First-principles data

We ran r²SCAN on hexagonal AgNiO2 in No. 194 and found that its magnetic moment is 0.25 μB per atom. We ran PBE on Cu3TeS3Cl in No. 160 (-0.5% biaxial strain in the (11-20) plane) and found that its lowest optical phonon at the zone centre (negative if imaginary) is 53.77 cm⁻¹. When a sheet of WMoTe4 is calculated with PET-MAD-S 1.6+D3(BJ) (machine-learned potential), the mean in-plane Young's modulus of the sheet is 72.53 N/m. We ran vdW-DF-C09 on PbSn4Se5 in No. 139 (+1.5% uniaxial strain along [100]) and found that its volume is 27.8 Å³ per atom. We ran GFN1-xTB (tight binding) on an atomically thin sheet of NbSe2 (-0.75% biaxial strain in its plane) (remark: without LO-TO splitting) and found that its highest zone-center phonon is 273 cm⁻¹. When W3MoS3Se5 in No. 156 is calculated with HSE06@PBE, the calculated band gap is 0.83 eV. We ran PBE on PtCo3SiS2 in R-3m and found that its magnetic moment is 0.36 μB per atom. When GaAl5As6 in Pmm2 (+1.5% biaxial strain in the (001) plane) is calculated with HSE06@PBE, the calculated band gap is 1.94 eV. When ordered Mg0.5Zn0.5O in No. 156 (P3m1 order with 17% unlike pairs) is calculated with LDA, the calculated band gap is 1.32 eV. In experiments on Mg0.5Zn0.5O (alloy), the band gap is 4.5 eV (film). When HfPtSi in No. 216 is calculated with HSE06, the calculated band gap is 1.76 eV. We ran PBE+D3(BJ) on ordered Sb2S1.5Te1.5 in No. 12 (+1.2% uniaxial strain along [001]) and found that its volume is 28.4 Å³ per atom. When Sn3Si4Ge7 in No. 160 (-0.8% biaxial strain in the (0001) plane) is calculated with PBE, the energy relative to the unstrained cell is 1.551 meV/atom and the mean in-plane stress, positive in tension is -1.148 GPa. When AlCu in No. 59 is calculated with RPBE (remark: doubtful), the mean Fermi velocity is 8.063 10⁵ m/s. We ran RPBE on rutile-type WO2 (remark: doubtful) and found that its density of states within about 0.2 eV of the Fermi level is 0.287 states/eV per atom. We ran PBEsol on CSi11 in No. 156 and found that its shear modulus (Hill average) is 58.79 GPa, its Young's modulus (Hill average) is 147.2 GPa, its elastic constant C11 is 171.1 GPa, its elastic constant C12 is 61.64 GPa, its elastic constant C13 is 51.16 GPa and its elastic constant C33 is 222.6 GPa. We ran PBEsol on an atomically thin sheet of ordered Zn0.5Hg0.5Br2 (+3.6% biaxial strain in its plane) and found that its ionization energy is 6.95 eV.